Simulation summary

amorphous Sb55P8Se25S12; r2SCAN with HSE06's shift (remark: a learned potential made the glass); RI at 1550 nm: 4.599
amorphous Si64C20N8H8 (ρ = 2.433 g/cm³); r2SCAN+rVV10 (remark: a learned potential made the glass); 300 K min. thermal conductivity (Cahill-Pohl): 1.3 W/(m·K); Cahill-Pohl minimum thermal conductivity at high temperature: 1.7 W/(m·K); speed of sound (longitudinal): 8.27 km/s; transverse speed of sound: 4.99 km/s
amorphous Si12C55H33 (ρ = 2.372 g/cm³); r2SCAN+rVV10 (remark: a learned potential made the glass; the glass is under strong stress); harmonic phonon specific heat at 100 K: 0.190 J/g·K; harmonic phonon specific heat at 150 K: 0.359 J/g·K; harmonic phonon specific heat at 200 K: 0.530 J/g·K; harmonic phonon specific heat at 250 K: 0.697 J/g·K; harmonic phonon specific heat at 300 K: 0.856 J/g·K; harmonic phonon specific heat at 400 K: 1.14 J/g·K
amorphous 57.1HfO2·24.2La2O3·18.6ZrO2; r2SCAN+rVV10 (remark: a learned potential made the glass); mass density (ρ): 7.526 g/cc; Young modulus: 115.842 GPa; average number of nearest neighbors per cation: 6.586; average nearest-neighbor bond length: 2.275 Å; ΔEf: -3.760 eV/atom
amorphous 57.5Al2O3·34.6SiO2·7.9BaO; r2SCAN+rVV10 (remark: a learned potential made the glass); mass density (ρ): 3.075 g/cc; Young modulus: 110.753 GPa; average number of nearest neighbors per cation: 4.589; average nearest-neighbor bond length: 1.867 Å; ΔEf: -3.162 eV/atom
amorphous 75.8SiO2·24.2Ga2O3; r2SCAN+rVV10 (remark: a learned potential made the glass; the cells have voids); mean Z*_Ga: 2.73 e; mean Z*_O: -1.68 e; mean Z*_Si: 3.23 e
amorphous Ta28.57O71.43, F replacing O, mean value for the sites sampled; HSE06 (remark: this method failed its lab check; a learned potential made the glass); transition level ε(+1/0) measured from the VBM: 4.59 eV; transition level ε(+1/0) measured down from the CBM: 0.30 eV
amorphous B0.45Si0.32Zr0.23O1.291N0.323; r2SCAN with HSE06's shift (remark: a learned potential made the glass); calculated Eg (Tauc): 4.541 eV; RI at 633 nm: 1.784
amorphous Ge18As42Te40; r2SCAN+rVV10 (remark: a learned potential made the glass); harmonic phonon specific heat at 500 K: 0.257 J/g·K; harmonic phonon specific heat at 600 K: 0.258 J/g·K
amorphous 48.1Al2O3·35.6ZrO2·16.3SiO2; r2SCAN+rVV10 (remark: a learned potential made the glass; this method failed its lab check; its conductivities tend to be low); vibrational thermal conductivity at 600 K in the Allen–Feldman model: 1.37 W/(m·K)
amorphous 64.9SiO2·22.3Al2O3·12.8B2O3; r2SCAN+rVV10 (remark: a learned potential made the glass); mass density (ρ): 2.401 g/cc; Young modulus: 74.855 GPa; average number of nearest neighbors per cation: 3.895; average nearest-neighbor bond length: 1.641 Å; ΔEf: -2.930 eV/atom
amorphous W51Y20Al17Ta12; r²SCAN (remark: a learned potential made the glass; some cells are partly ordered); harmonic phonon specific heat at 100 K: 0.123 J/g·K; harmonic phonon specific heat at 150 K: 0.149 J/g·K; harmonic phonon specific heat at 200 K: 0.161 J/g·K; harmonic phonon specific heat at 250 K: 0.167 J/g·K; harmonic phonon specific heat at 300 K: 0.171 J/g·K; harmonic phonon specific heat at 400 K: 0.175 J/g·K
amorphous 79.1SiO2·13Al2O3·7.9TiO2; HSE06 (remark: a learned potential made the glass); calculated Eg (with band tails): 4.896 eV
amorphous Fe77B14P9; r²SCAN (remark: a learned potential made the glass); mass density (ρ): 7.153 g/cc; average number of nearest neighbors per atom: 11.985; average nearest-neighbor bond length: 2.489 Å; ΔEf: -0.038 eV/atom
amorphous Al59Ti29Zr12 oxide; r2SCAN+rVV10 (remark: a learned potential made the glass); 300 K min. thermal conductivity (Cahill-Pohl): 1.3 W/(m·K); Cahill-Pohl minimum thermal conductivity at high temperature: 1.6 W/(m·K); speed of sound (longitudinal): 7.03 km/s; transverse speed of sound: 3.73 km/s
amorphous Ge29Te7S64; r2SCAN+rVV10 (remark: a learned potential made the glass; this method failed its lab check; its conductivities tend to be low); κAF(300 K): 0.190 W/(m·K); 300 K thermal diffusivity: 0.149 mm²/s